Simulation summary

- F⁻-induced Ge–O bond scission in the GeO2 model cluster Ge(OH)F2-OGe(OH)3 in water, 3 further explicit waters, etchant at 1 mol/L, associative path: ωB97M-V/SMD//B3LYP-D4 (remark: this method missed its lab check) Gibbs energy of the fourth transition state relative to the separated reactants (Ge-O breaks, 25 °C) -23.5 kJ/mol, Gibbs energy of the product complex relative to the separated reactants (25 °C) -41.1 kJ/mol
- amorphous-phase InGaZnO4, O atom (bonded to 1 In and 2 Ga; 2.97 Å from the defect) at an O vacancy (charge +2; the missing O was bonded to 1 In, 1 Ga and 1 Zn; nearest metals Ga at 2.1 Å, Zn at 2.1 Å, In at 2.5 Å, Ga at 3.0 Å and Zn at 3.4 Å): LAK on r2SCAN geometries (remark: such values missed their lab check; a learned potential made the glass) quadrupole coupling C_Q of ¹⁷O 5.08 MHz
- Ta substituting for Hf at the 180° domain wall on (010) in ferroelectric orthorhombic (Pca2_1) Hf0.5Zr0.5O2, with the tetragonal pattern reversed and the polar layers in register, which is locally Pbca, cations ordered in planes that alternate along c, charge +1, defect at (0, 0, 0) of the non-polar parent's cell, one defect per 53 Å² of wall, wall moving with oxygen crossing the cation plane: r2SCAN on r2SCAN+rVV10 geometries (remark: not checked against measurements) barrier for the same area of wall without the defect 0.774 eV
- anatase polymorph of TiO2 with substitution of 1 Ti by Y and 1 O by F in every 16 formula units, lowest arrangement found, stress-free, space group Pm, the ideal anatase cell's axes a ≤ b, single domain at 0 K and fixed strain: r2SCAN+rVV10 with PBEsol's Born charges and ε∞ (remark: this method missed its lab check; seems to include a switch that may be irreversible; the cell is polar, so this may be a frozen ferroelectric's response) permittivity between fields of ±1 MV/cm (along b) 88.7, polarization induced by 1 MV/cm (along b, in the stiffer sense) 5.33 μC/cm², energy density stored at 1 MV/cm (along b, in the stiffer sense) 2.60 J/cm³, polarization induced by 1 MV/cm (along b, in the softer sense) 10.21 μC/cm², energy density stored at 1 MV/cm (along b, in the softer sense) 3.00 J/cm³
- beta-Si3N4, (B_Si–V_N) defect complex, charge +2, on the N site with 3 Si at 1.73 Å: DFT-r2SCAN (remark: such values missed their lab check) initial-state N 1s binding-energy shift from the perfect crystal (one atom 3.9 Å from the defect's centre) 1.85 eV
- otherwise clean Si(001)-2×1 with one Sn atom in the nearest like top site not bonded to the site, reaction Cl* + H* → HCl(g) (recombinative desorption) at neighbouring atoms of two dimers in one row (Si-Cl and Si-H), 2.36 nm² cell: RPBE//r2SCAN+rVV10 (remark: not checked against measurements; a state with two lone dangling bonds may have a lower, spin-polarized form) reaction energy (to the separated products) 1.98 eV, reaction energy (to the adsorbed products, before desorption) 1.96 eV, desorption energy of the gaseous product 0.02 eV
- isolated Na⁰–Cs⁰ atom pair, lowest electronic state found, relative to the separate atoms: scalar-relativistic PBE0 (remark: not checked against measurements) interaction energy (1.2 Å apart) 52.87 eV, interaction energy (1.3 Å apart) 38.31 eV, interaction energy (1.4 Å apart) 28.04 eV, interaction energy (1.5 Å apart) 20.54 eV, interaction energy (1.6 Å apart) 15.02 eV, interaction energy (1.8 Å apart) 8.001 eV
- zinc-blende GaAs in F-43m, interstitial La diffusion, path: the lowest for long-range travel, charge +3: DFT-HSE06 migration barrier 1.30 eV